PBEsol predicts that Sn_6 cluster on the clean TiC(100) surface (most stable cluster geometry obtained, surface reaction not included) (remark: the same calculation in r2SCAN+rVV10 missed its lab check; a larger cell may hold a lower, longer shape) has a −E_form per atom of the adsorbed cluster, relative to isolated adatoms (positive = stable) of 0.93 eV, a ΔE for detaching one adatom to infinite separation on the surface of 0.88 eV, a dissociation energy into adsorbed 4-atom and 2-atom clusters of 0.46 eV and a dissociation energy into adsorbed 3-atom and 3-atom clusters of 0.67 eV.
r²SCAN + T-matrix and Boltzmann transport predicts that a fluorine-for-oxygen substitution in indium gallium zinc oxide (space group R3m) (ordered crystal model, O site in a 1 Ga/3 Zn coordination shell, defect charge q = +1, N_def = 1×10^20 cm^-3, phonon-electron scattering omitted) (remark: this method missed its lab check on dopants that give free carriers; the defect's scattering is probably a little low; the real, disordered material conducts heat much less well) has a κL ∥ c at 300 K of 15.2 W/m·K.
r²SCAN+rVV10 gives the reaction Sr(en)* + 2 F* → Sr vacancy + SrF2(en)(g) (en = ethylenediamine) at a top Sr atom (originally bonded to 7 F) on SrF2(111) (A = 1.29 nm² per surface cell) (remark: not checked against measurements) an energy to desorb the etch product of 6.27 eV.
PBEsol on r²SCAN geometries predicts that vacancy-assisted bismuth migration in iridium monosilicide (space group Pnma) (at a Si lattice site with a paired Si vacancy, cell axes ordered b < a < c) (remark: the same calculation in r2SCAN missed its lab check; an upper bound) has an activation energy for diffusion with a frozen-in vacancy concentration of 0.92 eV.
RPBE predicts that the Σ17 (410)[001] symmetric tilt grain boundary in fcc Cu (pulled along its normal at 0 K with the lateral lattice held, 54-site bicrystal 3.6 Å across at its narrowest with boundaries 12 Å apart, 450 eV cutoff) (remark: not checked against measurements; usually a few % past an instability) has a highest normal stress reached in ideal tensile deformation of 11.3 GPa.
r2SCAN predicts that an O atom (bonded to 3 In and 1 Zn; 3.08 Å from the defect) at interstitial H (charge -1; as a hydroxyl; nearest metals Zn at 2.4 Å, Zn at 2.5 Å, Zn at 2.7 Å, Zn at 2.8 Å and In at 2.8 Å) in In-Zn-O in the amorphous phase (In:Zn at. ratio 1:5) (remark: such values missed their lab check; a learned potential made the glass; it may ionize in a larger cell; metals trap two of the electrons, and in HSE06 such forms are almost never as stable as charge +1; includes a lasting rearrangement of the glass) has a ¹⁷O quadrupolar coupling constant C_Q of -2.25 MHz and an asymmetry parameter of the nuclear quadrupole interaction of 0.50.
harmonic transition-state theory on optB88-vdW//rev-vdW-DF2 predicts that the reaction Si2Cl6* → 2 SiCl3* on Ni/Si-terminated NiSi(010) (axes b < a < c) (remark: the same calculation in rev-vdW-DF2 missed its lab check on barriers; a lower path, on which other bonds change too, may exist; DFT didn't follow the whole path) has a log₁₀ of the forward rate constant kf (s⁻¹) at 200 °C of 8.6, a log₁₀ of the forward rate constant kf (s⁻¹) at 300 °C of 9.3, a log₁₀ of the forward rate constant kf (s⁻¹) at 400 °C of 9.7, a base-10 logarithm of the per-site reverse rate constant in s⁻¹ at 300 °C and unit coverages of -4.3 and a log10 of the reaction probability per incident gas molecule at 300 °C of -2.0.
r²SCAN on r²SCAN+rVV10 geometries gives a Cl atom (bonded to W; accepting 2 H bonds from O; one of 3 alike) of intact adsorbed WOCl4 on hydroxyl-terminated α-Al2O3(0001) at a bridging OH coverage of 15.3 nm⁻² (coverage = 0.73/nm2) (remark: a bond of the surface opens; less sure, as electrons probably drifted into a level that the hole pulls down) a q_Bader(Cl) with the core hole (hole charge included) of 0.08 e and an adsorbate's uptake of Bader electrons in response to core ionisation (overstates the charge transfer) of 0.19.
r²SCAN+rVV10 gives GaMe3 adsorbed on Ge(111), with one H on each top Ge atom (coverage 0.80 per nm², intact) a Q_Bader(adsorbate), net of -0.05 e and an adsorption-induced vacuum level shift of 0.19 eV.
HSE06 predicts that missing O atom near the interface of a HfO2 film on GaN(0001) (a-HfO2/GaN(000-1) N-face, interface 2, 3.5 Å into the a-HfO2, site bonded to 4 Hf) (remark: one site in one model; one charge is only metastable; includes a wider rearrangement of the stack; a nearby site is lower; a lower state of another sort isn't counted; not converged with the cell's size; a lower structure may be missing; this method missed its lab check; includes rebonding) has an ET,vert(+1→+2) − EV(GaN) of 1.89 eV, a lattice relaxation energy following the vertical +1 → +2 transition of 2.91 eV and a ΔQ (+2/+1) of 24.9 amu^½ Å.
RPBE-D3//r²SCAN+rVV10 predicts that HBr adsorbed on fluorinated hexagonal La2O3(0001), with 15.0 F per nm² (coverage 0.83 per nm², reacted: split into Br (on La) and H (on F), 1 Br-H bond opened) (remark: not checked against measurements; one of several forms of this termination; the surface is metastable, as it has a lower form; other products may be lower) has a reactive adsorption energy from the gas (negative if exothermic) of -0.40 eV.
LC-ωPBE-D3(BJ)/SMD//B3LYP-D4 predicts that HF2⁻ attack on a Sn(OH)3-OSn(OH)3 cluster representing SnO2 with Sn–O bond rupture in aqueous medium (2 additional explicit water molecules, 1 M etchant, pathway in which the metal first binds the incoming group) (remark: this method missed its lab check; includes the metal's uptake of water; the metal may hold too few waters; forms with a further bridge, which can be much lower, were left out) has a Gibbs energy ΔG of the post-reactive complex relative to the reactants at infinite separation (25 °C) of -98.5 kJ mol⁻¹.
optB88-vdW//rev-vdW-DF2 predicts that Ir(CH2CHCH2)(CO)3(ads) → Ir(CH2CCH2)(CO)3(ads) + H(ads) on Ir(111) at a NH precoverage of 5.6 nm⁻² (lateral cell area: 1.61 nm²) (remark: the same calculation in rev-vdW-DF2 missed its lab check on clean surfaces' barriers; the layer has a lower arrangement that the search missed; the layer rearranges into a higher form than its reference, and a lower one may exist; the search may have missed a lower arrangement of the layer) has a saddle-point energy with respect to the gaseous reactant of -2.32 eV and a ΔEa,app (covered − clean), with gas-phase reference states of 0.95 eV.
rev-vdW-DF2 predicts that an ordered monolayer of the thiol C11H22S (R-SH → RS* + H*, R = undec-10-enyl, H* on a surface anion) on clean rutile TiO2 (110) surface (areal density 3.49 nm⁻², 2-molecule supercell) (remark: this kind of calculation missed its lab check; sensitive to the slab's thickness; such tilts were far too large; protons moved, so the layer isn't quite the equation's product) has an average chain tilt angle with respect to the surface normal of 49 deg.
RPBE//r²SCAN+rVV10 gives the etch step *Al + *NH2 + HCl(g) → *Al-Cl + NH3(g) (HCl turning NH2 into NH3; once the site has reacted with 1 HCl) on AlN(10-10) with each surface Al terminated by one F and each surface N by one H (0.93 nm² slab model) (remark: not checked against measurements; includes a rearrangement after desorption; includes the relief of any strain from the step before) an energy required to desorb the volatile reaction product of -0.75 eV.
TASK gives O vacancy in the vicinity of the a-InGaZnO4/a-SiO2 interface (model no. 2) (5.7 Å into the a-SiO2 from interface 2) (remark: one site in one model; one charge is only metastable; includes a wider rearrangement of the stack; the same calculation in HSE06 missed its lab check) an E(+2/+1) − EV, with EV of amorphous InGaZnO4 of 3.34 eV and an E(+2/0) − EV, with EV of amorphous InGaZnO4 of 2.77 eV.
RPBE//rev-vdW-DF2 gives the reaction SiH3N(CH3)2* → N(CH3)2* + SiH3* on Ru/Si-terminated CsCl-type RuSi(110) precovered with 4.1 N(CH3)2 per nm² (lateral cell area: 0.97 nm²) (remark: the surface itself rearranges; the layer rearranges into a higher form than its reference, and a lower one may exist; a pose with a barely broken bond is lower; an adsorbed state may be short-lived; the saddle has no imaginary mode on a rigid slab; further bonds break past the saddle; the reactant is unbound in this method, so this means little) an activation barrier relative to the adsorbed reactant of 2.17 eV.
r²SCAN ΔSCF on HSE06 geometries predicts that an O atom (bonded to 1 H at 0.98 Å, 1 Si at 1.68 Å and 1 Hf at 2.33 Å; bonded to the added H; 1.5 Å into the amorphous SiO2 from the interface) at an O vacancy with added 2 H (charge +4; 0.1 Å into the amorphous SiO2 from the interface) in a stack of layer of (001)-oriented m-HfO2 with an amorphous SiO2 underlayer (remark: atoms' shifts narrowly missed their lab check; one small model of the interface; the passivant doesn't stay bonded at the defect; includes this model's interface dipole) has an O 1s core-level shift relative to the mean binding energy inside the defect-free monoclinic HfO2 of 4.13 eV.
HSE06 gives a Ti vacancy in a stack of amorphous HfO2 and amorphous SiO2 between TiN(001) electrodes with 1.7 more O per nm² (4.2 Å inside the electrode from interface 1 (with the amorphous HfO2), at a site bonded to 6 N, 8.6×10¹³ per cm²) (remark: one site in one model; only its sign was checked against measurements) a ΔΦB,n (> 0 when the effective work function increases) of -0.04 eV.
r2SCAN gives an O atom (bonded to 1 In, 1 Ga and 1 Zn; 3.96 Å from the defect) at interstitial H (charge +1; as a hydroxyl; nearest metals Zn at 2.4 Å, Zn at 2.5 Å, Zn at 2.6 Å, Ga at 2.9 Å and Zn at 3.2 Å) in a-InGaZnO (In:Ga:Zn = 2:1:3) (remark: such values missed their lab check; a learned potential made the glass; includes a lasting rearrangement of the glass) a ¹⁷O quadrupolar coupling constant C_Q of 5.95 MHz and an asymmetry parameter of the nuclear quadrupole interaction of 0.72.
r²SCAN+rVV10 gives initially bare α-quartz SiO2(0001), closed by siloxane bridges, after replacing 4.9 O per nm² by S (A = 1.44 nm² per surface cell) (remark: from a provisional projection) an average ICOHP per intact Si–O backbond prior to modification, for raised surface Si coordinated to 2 added S of -9.14 eV and a post-modification average ICOHP of the intact back-bonds to O from a raised surface Si coordinated to 2 added S of -8.16 eV.
HSE06 gives a pair made of a hafnium-for-yttrium substitution and a hafnium-for-yttrium substitution in C-type yttrium oxide (charge -1, spin 1/2, on the Y site with 6 O at a mean 2.28 Å and the Y site with 6 O at a mean 2.28 Å, about C1 symmetry, nucleus: Y with 6 O at 2.25 to 2.36 Å, 3.77 Å from the atom with the most spin) a Voronoi spin population of the atom of 0.153 electrons, a local s-channel spin population (PAW-sphere projection) of 0.007 electrons, a l = 1 component of the spin population in the atom's PAW sphere of 0.025 electrons, an atomic d spin population ρd (PAW sphere) of 0.066 electrons and a f-projected spin magnetization within the atom's PAW sphere of 0.005 electrons.
BEEF-vdW on rev-vdW-DF2 geometries gives an ordered monolayer of the alcohol C8H18O (R-OH → RO* + ½ H2, R = octyl) on bare RuAl(110) (5.32 molecules per nm², 2 per cell) (remark: not checked against measurements; r2SCAN+rVV10's magnetism here may be an artefact) a SAM formation energy per molecule vs the unfunctionalized surface and gas-phase precursor (negative if exothermic) of -1.05 eV and a work function of the bare surface of 4.91 eV.
r2SCAN predicts that (0001) cleavage through a layer of substitutional Al on Ru sites in ruthenium (space group P6_3/mmc) (Al areal density 5.26 nm⁻², i.e. 1 per 3 in-plane primitive cells, uncharged cell, interlayer spacing 2.13 Å at the cut) has a cleavage stress σ at an opening of 2.2 Å (unrelaxed) of 6.16 GPa.
r2SCAN predicts that a Ga atom (bonded to 4 O; 3.26 Å from the defect) at an O vacancy holding two H (charge 0; as two H on metals; the missing O was bonded to 3 Ga; nearest metals Ga at 1.7 Å, Ga at 1.9 Å, Ga at 2.0 Å, Ga at 3.2 Å and Zn at 3.2 Å) in Ga-Zn-O in the amorphous phase (Ga:Zn at. ratio 5:1) (remark: such values missed their lab check; a learned potential made the glass; includes a lasting rearrangement of the glass; the sign means little, as η is near 1) has a ⁷¹Ga NMR quadrupolar coupling parameter C_Q of -21.2 MHz and an asymmetry parameter of the nuclear quadrupole interaction of 0.92.
optB88-vdW//rev-vdW-DF2 gives cyclo[CH(CH3)CH2N(CH3)2SiO] adsorbed on Ni(111) (remark: the same calculation in rev-vdW-DF2 missed its lab check) a formation energy relative to CH4(g), NH3(g), SiH4(g), H2O(g) and H2(g) of 1.53 eV.
transition-state theory on r²SCAN+rVV10 gives one Kr atom in Si32P4O74 supercell representing PSG with Si/P = 8 (at one cell's bottleneck, in a ring of 9 Si, 1 P and 10 O atoms, centred 1.37 Å from the nearest atom of the undisturbed glass, closest contact Kr to O 2.73 Å) (remark: not checked against measurements; the glass is a bond-switching model; uncertain by an order of magnitude or more; a real film may be far more permeable) a log10 of that cell's dilute-gas permeability in mol/(m s Pa) at 25 °C of -40.0, a log10 of that cell's dilute-gas permeability in mol/(m s Pa) at 200 °C of -30.5, a log10 of that cell's dilute-gas permeability in mol/(m s Pa) at 400 °C of -25.7 and a log10 of that cell's dilute-gas permeability in mol/(m s Pa) at 900 °C of -20.8.
PBE0-D3(BJ)//ωB97X-D3(BJ) predicts that the product complex of the gas-phase ligand exchange Ti(CH3)Cl3 + Al(N(CH3)2)3 → Ti(N(CH3)2)Cl3 + Al(N(CH3)2)2(CH3) (spin singlet) (remark: not checked against measurements) has an enthalpy change from the free reactants at 298 K of -188.8 kJ mol⁻¹.
rev-vdW-DF2 gives the band of the S-H stretch of hydrogen-bonded SH2 bonded to Zn (the higher in wavenumber of 2 such; one mode per cell) at the reacting site before the step S-H* + MoO2Cl2 → S-MoO2Cl* + HCl on zinc-blende ZnS(110), with one H2S for each top Zn, a third of them split into SH and H (1.2 nm² cell) a mean internuclear distance r of the bonds taking part in the stretch of 1.391 Å.
DD-PBE0 on HSE06 geometries predicts that a pair made of a cadmium-for-gallium substitution and a manganese-for-gallium substitution in gallium nitride (charge +1, spin 1, about Cs symmetry, nucleus: Ga with 4 N at 1.92 to 2.03 Å, 3.2 Å from the atom with the most spin, mean of 2 alike) (remark: the isotropic part lacks core polarization) has a Fermi contact term for ⁶⁹Ga of 25.7 MHz and an anisotropic part (A∥ − a_iso)/2 of the ⁶⁹Ga hyperfine interaction of 2.06 MHz.
TASK predicts that a •N≡Ga2Al dangling bond with the N replaced by Se, near the interface of SiO2 on polar-face Al0.25Ga0.75N (SiO2/Al0.25Ga0.75N interface 2, nitrogen-polar (000-1) orientation of the Al0.25Ga0.75N, 1.1 Å into the Al0.25Ga0.75N) (remark: one site in one model; one charge is only metastable; the same calculation in HSE06 missed its lab check) has a (+1/0) charge transition level above the VBM of Al0.25Ga0.75N of -0.27 eV.
LAK on r²SCAN geometries predicts that an O atom (bonded to 2 Ga and 1 Zn; 2.48 Å from the defect) at interstitial H (charge -1; as H on metal; nearest metals Ga at 1.5 Å, Zn at 2.1 Å, Ga at 2.7 Å, Zn at 2.9 Å and Ga at 3.1 Å) in Ga-Zn-O in the amorphous phase (Ga:Zn at. ratio 1:1) (remark: such values missed their lab check; a learned potential made the glass; usually not the lowest form at this charge; includes a lasting rearrangement of the glass) has a ¹⁷O quadrupolar coupling constant C_Q of 4.87 MHz.